First-principles data

Calculations on an orthorhombic Ni7Pt3(110) slab (space group #25) (film thickness 8.4 Å) with HISS (remark: doubtful: the cells may be in different spin or electronic states, so their differences needn't come from the stated change) yield a magnetic moment of 0.78 μB per atom.
With DFT-PBEsol, we obtain for a trigonal SnCa2Te3(11-20) slab (space group #164) (film thickness 13.4 Å) a theoretical lowest direct bandgap of 1.225 eV.
Calculations on a Br_Se center (next to 4 Cd) in triclinic Zn2Cd3Se3Te2 (space group #1) (1 of 9 replaced) with DFT-r2SCAN yield a unit cell dimension a of 4.340 Å, a b-axis lattice constant of 6.140 Å, a cell length c of 11.58 Å, a mean distance between the dopant and its 4 nearest neighbours of 2.893 Å and a volume change per atom of 2.114 %.
Calculations on a neutral V_S center (site 4 of 7) in rhombohedral MoNb3S7Se (space group #160) (36-atom supercell, referenced to the pure elements) with r²SCAN+rVV10 yield a defect formation enthalpy ΔHf of 2.56 eV.
With r²SCAN0, we obtain for Ti substituting for Sb in tetradymite-type Sb2SeTe2 (space group R-3m) (1 in 14) a maximum local spin moment of 0.058 Bohr magnetons.
Calculations on a neutral V_Co center in tetragonal CoMn3 (space group #139) (32-atom host supercell) with DFT-PBEsol (remark: doubtful) yield an average outward relaxation of the first-neighbor shell around the defect of -0.018 Å and a maximum host-atom displacement of 0.048 Å.
With HSEsol, we obtain for a tetragonal CaRb2Cl2I2(100) slab (space group #139) (film thickness 8.0 Å) (remark: doubtful: it includes the strain energy of another functional's geometry) a surface energy σ of 0.20 J m-2.
With SG4, we obtain for monoclinic Nb3TaTi (space group #12) a DOS within ~0.2 eV of EF of 1.542 states/eV per atom.
With PET-OMat-S (machine-learned potential), we obtain for monoclinic Al3Cu2CoZrScLi (space group #6) a θD from the mean sound velocity of 359.9 K.
Calculations on a neutral V_Br center (2-fold site) in monoclinic TaRbSBr4 (space group #5) (28-atom supercell, referenced to the pure elements) with DFT (LDA) (remark: doubtful: it includes the strain energy of another functional's geometry) yield a defect formation enthalpy ΔHf of 3.60 eV.
With PET-MAD-S 1.6+D3(BJ) (machine-learned potential), we obtain for orthorhombic GaLiSeS (space group #24) a S-wave velocity of the polycrystalline material of 2.445 km/s and a θD from the mean sound velocity of 293.5 K.
With HISS+SOC, we obtain for a trigonal ThCs2I6(10-10) slab (space group #164) (film thickness 7.2 Å) an E_vac − E_VBM of 6.41 eV.
With DFT-HSE06, we obtain for Rb substituting for Sr in tetragonal SrHfO3 (space group I4/mcm) (1 in 8) a theoretical largest Eg near the Fermi energy of 5.479 eV, a theoretical HOMO-LUMO gap of 0.000 eV and a maximum local spin moment of 0.080 Bohr magnetons. In experiments on undoped SrHfO3 (cubic perovskite, Pm-3m), the band gap is 6.1 eV.
Calculations on an Au_Ti center in MoSi2-type PdTi2 (1 of 18 replaced) with r²SCAN+SOC yield a substitution energy E_sub of 0.37 eV.
With DFT-r2SCAN, we obtain for a tetragonal Ni4Rh(110) slab (space group #87) (film thickness 7.9 Å) a WF of 4.38 eV.
Calculations on a monoclinic Nb4TaSe2S2(001) slab (space group #12) (film thickness 13.9 Å) with DFT-HSE06 yield a DOS within ~0.2 eV of EF of 0.339 states/eV per atom.
With DFT-r2SCAN, we obtain for a hexagonal InLaSr(11-20) slab (space group #194) (film thickness 11.2 Å) a mean distance to the closest neighbouring atom of 3.381 Å, a film thickness (nucleus to nucleus) of 8.686 Å and a shortest interatomic distance of 3.188 Å.
With DFT-PBEsol, we obtain for the (010) surface of Sn3GeSi2 (space group Cm) (8.5 Å film, hydrogen-capped) a conduction band minimum below the vacuum level of 3.54 eV.
With DFT-PBEsol, we obtain for Pb substituting for Ga (5-fold site) in EuCuGa3 (space group I4mm) (1 in 15) (remark: not the ground state) a DOS within ~0.4 eV of EF of 1.512 states/eV per atom, a spin polarisation in the vicinity of the Fermi level of 77.56 %, a total magnetic moment per cell of 34.2 Bohr magnetons and a maximum local spin moment of 6.723 Bohr magnetons.
Calculations on a La_Y center in rhombohedral BiY3O6 (space group #148) (1 of 12 replaced) with DFT (LDA) (remark: doubtful: it includes the strain energy of another functional's geometry) yield a substitution energy E_sub of 0.70 eV.
With Stillinger-Weber (force field), we obtain for orthorhombic Hg2Cd2S2SeTe (space group #38) a G_VRH of 24.67 GPa, an E_VRH of 64.33 GPa, a Γ-point frequency of the computational cell's topmost phonon branch of 350.1 1/cm, an excess enthalpy over a mechanical mixture of Amm2 Cd4S2SeTe and Amm2 Hg4S2SeTe of -0.903 meV/atom, a Poisson's ratio (Voigt–Reuss–Hill average) of 0.304 and a polycrystalline longitudinal elastic wave velocity vl of 3.610 km/s.
With DFT-r2SCAN, we obtain for rhombohedral Mn3Nb2Ge (space group #166) (remark: doubtful) a K0 of 142 GPa.
With r²SCAN+D3(BJ), we obtain for a two-dimensional structure of monoclinic Ga6Te4SeS (space group #8) (layer number N = 1) (remark: doubtful) a conduction band minimum below the vacuum level of 3.59 eV.
With MS-PBEl, we obtain for Ca5Ge3 (space group I4/mcm) a DOS within ~0.4 eV of EF of 0.491 states/eV per atom.
With DFT-r2SCAN, we obtain for a tetragonal SnSe(110) slab (space group #87) (film thickness 12.1 Å) a surface energy σ of 0.10 J m-2.
With DFT-r2SCAN, we obtain for S substituting for Cl (site 2 of 2) in Fr2AsCl5 (space group I4mm) (1 in 20) a theoretical largest Eg near the Fermi energy of 2.428 eV and a theoretical HOMO-LUMO gap of 0.722 eV.
Calculations on Zn substituting for In (next to 2 As and 2 Sb) in In3Al3As4Sb2 (space group P2) (1 in 6) with PET-MAD-S 1.6 (machine-learned potential) yield a substitution energy E_sub of 0.33 eV.
Calculations on monoclinic Pd2NiCo4Fe (space group #8) with EAM (force field) yield a G_VRH of 54.51 GPa, an E_VRH of 147.3 GPa, a Γ-point frequency of the computational cell's topmost phonon branch of 289.5 1/cm, an excess enthalpy over a mechanical mixture of Pm FeCo4Pd3 and Pm FeCo4Ni3 of 12.80 meV/atom, a Poisson's ratio (Voigt–Reuss–Hill average) of 0.351 and a polycrystalline longitudinal elastic wave velocity vl of 4.994 km/s.
With BEEF-vdW, we obtain for tetragonal Mn2YGe2 (space group #139) (remark: doubtful: it includes the strain energy of another functional's geometry) an E_form of -0.46 eV/atom.
With DFT-r2SCAN, we obtain for trigonal ordered K1.5Na1.5Bi (space group #156) an E_form of -0.51 eV/atom.
Calculations on Zr substituting for Ca in CaLaAl2Si2 (space group P-3m1) (1 in 4) with r²SCAN+D3(BJ) yield a substitution energy E_sub of 0.09 eV.
Calculations on Mn2CoSn (space group F-43m) with DFT-r2SCAN (remark: doubtful: the run may have ended in a false, metastable or unconverged electronic or spin state) yield a DOS within ~0.4 eV of EF of 0.406 states/eV per atom, a spin polarisation in the vicinity of the Fermi level of -18.69 % and a maximum local spin moment of 3.921 Bohr magnetons.